DFT results

A (1 0 0)-oriented surface of Mg2HgZn2Se5 (space group No. 119) (8.3 Å thick film) was studied in PBEsol+D3 (remark: doubtful: it includes the strain energy of another functional's geometry), where its surface energy per unit area equals 0.62 J/m2.
Within DFT-r2SCAN, a (0 0 1)-oriented surface of Zr6NbRh5 (space group No. 71) (20.6 Å thick film) is found to have a density of states within about 0.2 eV of the Fermi energy of 0.670 states/eV per atom.
TiNbMo4 (space group No. 65) was studied in PET-OMat-S (machine-learned potential), where its GH equals 73.22 GPa, its aggregate Young's modulus Y (VRH) equals 196.8 GPa, its Poisson's ratio (Voigt–Reuss–Hill average) equals 0.344, its vL (polycrystal) equals 5.854 km s⁻¹, its polycrystalline transverse sound velocity equals 2.858 km s⁻¹ and its Debye temperature ΘD from the average sound velocity equals 377.8 K.
Within DFT-r2SCAN, a neutral F vacancy in FeZrF6 (space group Fm-3m) (32-atom cell) is found to have an average outward relaxation of the first-neighbor shell around the defect of -0.135 Å and a maximum host-atom displacement of 0.318 Å.
W7Ni6 (space group No. 166) was studied in DFT-PBEsol, where its theoretical electronic band gap equals 0.00 eV.
Within DFT-r2SCAN, Ni substituting for Co (Ni_Co) in Y2CoZn (space group No. 225) (1 in every 8 substituted) is found to have a density of states within about 0.4 eV of the Fermi energy of 0.675 states/eV per atom.
A (1 0 0)-oriented surface of Mg2Cd2HgTe5 (space group No. 44) (4.6 Å thick film) was studied in DFT-r2SCAN, where its valence band maximum below the vacuum level equals 5.79 eV.
Within optPBE-vdW, W3MoC4 (space group No. 187) (remark: doubtful: it includes the strain energy of another functional's geometry) is found to have an E_form of -0.21 eV per atom.
Within optB86b-vdW, a (1 1 0)-oriented surface of Ca3Pd2Ag (space group No. 123) (10.0 Å thick film) is found to have a density of states within about 0.2 eV of the Fermi energy of 0.317 states/eV per atom.
A (10-10)-oriented surface of kotulskite (PdTe) (space group No. 194) (7.2 Å thick film) was studied in DFT-r2SCAN, where its surface energy per unit area equals 0.41 J/m2.
A slab cut parallel to the (110) plane of La2Sc (ca. 10 Å thick, outermost lanthanum exchanged for silver) was studied in vdW-DF, where its E_vac − EF equals 3.08 eV.
A (1 0 0)-oriented surface of LaPt2Ge (space group No. 62) (11.4 Å thick film) was studied in DFT-HSE06 (remark: doubtful: it includes the strain energy of another functional's geometry), where its surface energy per unit area equals 1.45 J/m2.
KNaSmTaO5 (space group P4/nmm) was studied in DFT-HSE06, where its largest atomic spin magnetic moment equals 5.000 Bohr magnetons.
rhombohedral BaBiO3 was studied in vdW-DF-C09, where its E_form equals -2.14 eV per atom.
Within rVV10, V2CS2 (space group No. 164) is found to have a density of states within about 0.2 eV of the Fermi energy of 0.346 states/eV per atom, a GH of 48.29 GPa, an aggregate Young's modulus Y (VRH) of 119.6 GPa, an elastic stiffness c11 of 271.1 GPa, an elastic stiffness c12 of 56.51 GPa and an elastic stiffness c13 of 23.21 GPa.
Within DFT-r2SCAN, Sc4NbCo5 (space group No. 123) is found to have a mean atomic volume of 15.3 A^3/atom.
A slab cut parallel to the (100) plane of MgZrSb (slab thickness of about 11 Å, surface indexed in the ordered cell) was studied in DFT-HSE06, where its theoretical electronic band gap equals 0.00 eV.
Cd substituting for Sc (Cd_Sc) in ScMnAsO (space group No. 129) (1 in every 8 substituted) was studied in DFT-HSE06, where its density of states within about 0.4 eV of the Fermi energy equals 0.253 states/eV per atom, its spin polarisation near the Fermi level equals 29.71 %, its net spin magnetization integrated over the cell equals 28.98 Bohr magnetons and its largest atomic spin magnetic moment equals 3.630 Bohr magnetons.
Ga substituting for B (Ga_B) in ZrCo2BSi (space group No. 107) (1 in every 5 substituted) was studied in DFT-r2SCAN, where its substitution energy equals 1.13 eV.
Within MACE-MPA-0 (machine-learned potential), Cl substituting for S (Cl_S) in Li2CuAsS4 (space group No. 121) (1 in every 20 substituted) is found to have a substitution energy of -1.01 eV.
A neutral Si interstitial (Si_i) in Ti3SiO8 (space group No. 6) (24-atom cell, chemical potentials of the pure elements) was studied in DFT-HSE06 (remark: doubtful: it includes the strain energy of another functional's geometry), where its ΔEf equals 3.03 eV.
Within PET-OMat-S (machine-learned potential), a (11-20)-oriented surface of La6Co2Pd (space group No. 162) (7.0 Å thick film) is found to have a surface energy per unit area of 0.64 J/m2.
Within DFT-PBEsol, a (1 1 0)-oriented surface of YScCu (space group No. 107) (11.7 Å thick film) is found to have an E_vac − EF of 3.11 eV.
Ni substituting for Pt (Ni_Pt) in MgPt2Ga (space group No. 123) (1 in every 16 substituted) was studied in DFT-r2SCAN, where its density of states within about 0.4 eV of the Fermi energy equals 0.253 states/eV per atom.